## Sn3Ge5 in R3m
vdW-DF-C09 results
density of states within about 0.2 eV of the Fermi level: 0.118 states/eV per atom

## tungsten digermanide (WGe₂) in No. 139
rSCAN results
density of states within about 0.2 eV of the Fermi level: 0.214 states/eV per atom
mean Fermi velocity: 4.647 10⁵ m/s

## V₃WRu₂ in No. 123
r2SCAN meta-GGA results
density of states within about 0.2 eV of the Fermi level: 0.923 states/eV per atom
Drude plasma energy (mean over directions): 3.928 eV
Drude plasma energy (in the basal plane): 4.109 eV
Drude plasma energy (along c): 3.538 eV
resistivity times mean free path, ρλ (mean over directions): 10.64 10⁻¹⁶ Ω m²
resistivity times mean free path, ρλ (in the basal plane): 9.463 10⁻¹⁶ Ω m²

## SnSiGe₂ in No. 42, +4.5% biaxial strain in the (010) plane, other dimensions held
r2SCAN meta-GGA results
density of states within about 0.2 eV of the Fermi level: 0.051 states/eV per atom
energy relative to the unstrained cell: 43.20 meV/atom
mean in-plane stress, positive in tension: 5.356 GPa

## Hf₃VP₄ in No. 156
r2SCAN meta-GGA results
density of states within about 0.2 eV of the Fermi level: 0.450 states/eV per atom
spin polarisation near the Fermi level: 37.26 %

## Ta₂NbMo₃ in No. 123
LDA+SOC results
density of states within about 0.2 eV of the Fermi level: 0.602 states/eV per atom

## B20 chromium monosilicide
DFT-LDA results
density of states within about 0.2 eV of the Fermi level: 1.029 states/eV per atom

## Ta₂RuCu in No. 65
DFT-LDA results
density of states within about 0.2 eV of the Fermi level: 0.723 states/eV per atom
mean Fermi velocity: 4.951 10⁵ m/s